Calculations on Y3CBi [No. 221] with DFT-r2SCAN yield a volume of 23.8 Å³ per atom.